SmCo₂N₂ in I4/mmm by r2SCAN (remark: 4f moments left out) -> net spin moment 0.0 μ_B/atom
trigonal CaBi$_{2}$Br$_{2}$ in P-3m1 by r²SCAN+rVV10 -> net spin moment 0.0 μ_B/atom
triclinic Rb$_{2}$SiTe$_{3}$ in P-1 by r²SCAN+rVV10 -> net spin moment 0.0 μ_B/atom
BaAg2O2 in I41/amd by HSE06+D3 -> net spin moment 0.0 μ_B/atom
tetragonal SrGa$_{3}$Ge in I4mm by PBEsol -> net spin moment 0.0 μ_B/atom
cubic Ba$_{2}$Ir in Fm-3m by r²SCAN+rVV10 -> net spin moment 0.0 μ_B/atom
orthorhombic GeBrCl in Pmm2 by optB86b-vdW -> net spin moment 0.0 μ_B/atom
rhombohedral Li$_{3}$YF$_{6}$ in R3 by r2SCAN -> net spin moment 0.0 μ_B/atom
cubic Ra$_{2}$BeCl$_{6}$ in Fm-3m by r²SCAN+rVV10 -> net spin moment 0.0 μ_B/atom
monoclinic CaAg$_{2}$(CN)$_{4}$ in P2/m by r2SCAN -> net spin moment 0.0 μ_B/atom
tetragonal RaGa$_{2}$Te$_{4}$ in I422 by r²SCAN+rVV10 -> net spin moment 0.0 μ_B/atom
TbHg3 in P63/mmc by r2SCAN (remark: 4f moments left out) -> net spin moment 0.0 μ_B/atom
Sc2NiAs in Amm2 by r2SCAN -> net spin moment 0.0 μ_B/atom
trigonal K$_{2}$Sn$_{2}$Si$_{2}$O$_{7}$ in P-3m1 by r2SCAN -> net spin moment 0.0 μ_B/atom
GeSiAs2 in P63/mmc by r²SCAN+rVV10 -> net spin moment 0.0 μ_B/atom
trigonal In$_{3}$SeCl$_{7}$ in P3m1 by HSE06+D3 -> net spin moment 0.0 μ_B/atom
SnNb2O6 in C2/c by r²SCAN+rVV10 -> net spin moment 0.0 μ_B/atom
tetragonal Li$_{6}$MoN$_{4}$ in P4$_{2}$/nmc by HSE06 -> net spin moment 0.0 μ_B/atom
tetragonal CaBe$_{2}$Ge$_{2}$ in I4/mmm by r2SCAN -> net spin moment 0.0 μ_B/atom
tetragonal AgZnVO$_{4}$ in I-4 by r2SCAN -> net spin moment 0.0 μ_B/atom
monoclinic Ca$_{2}$C in C2/m by r2SCAN -> net spin moment 0.0 μ_B/atom
rhombohedral InGa$_{2}$Al$_{2}$Sb$_{5}$ in R3m by r²SCAN+rVV10 -> net spin moment 0.0 μ_B/atom
hexagonal Hf$_{6}$RuPb$_{2}$ in P-62m by r2SCAN -> net spin moment 0.0 μ_B/atom
tetragonal CrBr$_{2}$ in P4$_{2}$/mnm by r²SCAN+rVV10 -> net spin moment 1.3 μ_B/atom
orthorhombic HBO$_{2}$ in Pmn2$_{1}$ by HSE06 -> net spin moment 0.0 μ_B/atom
rhombohedral Pd$_{2}$PtTe$_{4}$ in R-3m by vdW-DF-cx -> net spin moment 0.0 μ_B/atom
orthorhombic LaCdAl in Imma by PBE -> net spin moment 0.0 μ_B/atom
orthorhombic La$_{3}$Pt in Pnma by r2SCAN -> net spin moment 0.0 μ_B/atom
orthorhombic NaHf$_{2}$N$_{3}$ in Immm by r2SCAN -> net spin moment 0.0 μ_B/atom
tetragonal Li$_{3}$Ru$_{2}$CuSi$_{2}$ in P-4m2 by PBEsol -> net spin moment 0.0 μ_B/atom
MnSbSe2Cl in C2/m by r²SCAN+rVV10 -> net spin moment 0.0 μ_B/atom
orthorhombic CaMgNiAl$_{2}$Si in Cmcm by r2SCAN -> net spin moment 0.0 μ_B/atom